optB88-vdW gives ordered Sn₀.₆Si₀.₃₅Ge₀.₀₅ (Pm, #6) (remark: doubtful: it includes the strain energy of another functional's geometry) a mixing enthalpy with respect to Cm Sn₃Ge₂ and Cm Sn₃Si₂ of 3.776 meV per atom.